DFT results

ωB97X-D3(BJ) gives the reactant complex of the gas-phase protolysis Pt(CH3)2(cod) + (CH3)2NNH2 → Pt(CH3N(CH3)NH)(CH3)(cod) + CH4 (singlet; cod: 1,5-cyclooctadiene) a separation of the hydrogen and carbon atoms between which the reaction forms a bond of 2.95 angstrom and a MBO of the H–C bond that forms in the reaction of 0.00.